lutetium-doped HfO2 in the polar Pca2_1 phase, Lu on 6.25% of cation sites with compensating V_O on 1.56% of O sites ((111) film, +2% biaxial strain, Hf30Lu2O63 SQS cell, single domain, axis 1 = long axis, axis 3 ∥ P (fluorite reference)) was studied in r2SCAN meta-GGA (remark: not checked against measurements), where its e33 piezoelectric coefficient equals -1.38 C/m², its e31 piezoelectric coefficient equals -2.96 C/m², its e32 piezoelectric coefficient equals -1.79 C/m², its e15 piezoelectric coefficient equals -0.50 C/m² and its e24 piezoelectric coefficient equals 0.59 C/m².